Simulation summary

Formula, Case, Functional, Remark, Lowest segregation energy relative to the same kind of site in bulk CuAl2 (negative if bound) [eV]
Mo-for-Al substitution at the (211) twin boundary in θ-CuAl2, 1.36 solute atoms per nm², DFT-PBEsol, not checked against measurements; may include another fault beside the boundary, -0.87